Crystal	Symmetry	Case	Method	Result
ordered Zn₀.₂₅Hg₀.₇₅S	R3m	-	MACE-MPA-0 (machine-learned potential)	lowest optical phonon at the zone centre (negative if imaginary) 22.51 cm⁻¹
Mg-Hf-Pd compound MgHfPd₂	Fm-3m	-	DFT (r2SCAN)	lowest optical phonon at the zone centre (negative if imaginary) 101.2 cm⁻¹
Ba₂CuO₂F	R-3m	(0001) biaxial strain, ε = -1%	DFT (r2SCAN)	lowest optical phonon at the zone centre (negative if imaginary) 47.52 cm⁻¹; mean electronic relative permittivity 3.499; long-wavelength refractive index (mean over directions) 1.871; birefringence (extraordinary less ordinary index) -0.140
Ga2TeS	P63mc	+1.6% biaxial strain in the (0001) plane	rVV10	lowest optical phonon at the zone centre (negative if imaginary) 17.13 cm⁻¹